Computed values

## free-standing HfO2 slab (parent phase: polar orthorhombic Pca21, orientation: (001), cation layers: 6), polar axis ∥ c, biaxial strain ε = -1.5%, 1 × (OH⁻ on the +P face, H⁺ on the −P face) added per 25 Å² surface cell
r2SCAN+rVV10 results
remark: not checked against measurements
average Bader charge per cation in cation layer 1 from the P+ surface: 2.62 e
average Bader charge per cation in cation layer 2 from the P+ surface: 2.66 e
average Bader charge per cation in cation layer 3 from the P+ surface: 2.66 e
average Bader charge per cation in cation layer 4 from the P+ surface: 2.66 e
average Bader charge per cation in cation layer 5 from the P+ surface: 2.66 e
average Bader charge per cation in cation layer 6 from the P+ surface: 2.61 e

## a free-standing (011) film of 8 cation layers cut from polar orthorhombic (Pca21) Hf0.5Zr0.5O2, polar axis c, Hf and Zr in alternate planes, with 3 × (O replaced by NH) on each face per 37 Å² cell
r2SCAN+rVV10 results
remark: not checked against measurements; it may have no barrier to the lower form; only metastable
average Bader charge per cation in cation layer 1 from the P+ surface: 2.53 e
average Bader charge per cation in cation layer 2 from the P+ surface: 2.61 e
average Bader charge per cation in cation layer 3 from the P+ surface: 2.65 e
average Bader charge per cation in cation layer 4 from the P+ surface: 2.67 e
average Bader charge per cation in cation layer 5 from the P+ surface: 2.67 e
average Bader charge per cation in cation layer 6 from the P+ surface: 2.64 e

## a free-standing (001) film of 2 cation layers cut from polar orthorhombic (Pca21) ZrO2, polar axis c, bare, faces named by its polarization as cut
r2SCAN+rVV10 results
remark: not checked against measurements; the film left that phase as it relaxed, and what it became depends on the search
average Bader charge per cation in cation layer 1 from the P+ surface: 2.60 e
average Bader charge per cation in cation layer 2 from the P+ surface: 2.60 e